Computed values

amorphous SiO2 with 4.1 OH per nm², band of the Si-O stretch of O bonded to Hf and Si (mixed with the symmetric Hf-O stretch of O bonded to Hf and Si; motion of the slab's own bonds; the highest in wavenumber of 3 such; one mode per cell) at the reacting site after the step O-H* + (O)2HfCl2* → (O)3HfCl* + HCl (earlier: HfCl4 binds at O-H and loses Cl as HCl, then the grafted group loses Cl as HCl to another O-H), 1.5 nm² cell by r²SCAN+rVV10 (remark: one small patch, and a learned potential made the glass; the product may have lower forms) → average bond length for the stretching mode 1.608 angstrom, axial component of the bond's Cartesian interatomic force constant 26.3 eV/Å², weight of the assigned motion in the band 55 %
(2×1)-reconstructed Si(100) surface with each dimer capped by one NH2 and one H and all NH2 on the same side of the row, band of the Si-N stretch of NH2 bonded to Si (mixed with the motion of the slab's own bonds; one mode per cell) at the reacting site after the step N-H* + MoO2Cl2 → N-MoO2Cl* + HCl, 1.2 nm² cell by r²SCAN+rVV10 (remark: the product may have lower forms) → average bond length for the stretching mode 1.758 angstrom, axial component of the bond's Cartesian interatomic force constant 18.2 eV/Å², weight of the assigned motion in the band 65 %
β-Si3N4(10-10) with surface densities of 4.5 nm⁻² for NH2 and 4.5 nm⁻² for NH, band of the antisymmetric N-H stretch of hydrogen-bonded NH2 bonded to Si (6 modes per cell), 1.3 nm² cell by DFT (PBEsol) → average bond length for the stretching mode 1.027 angstrom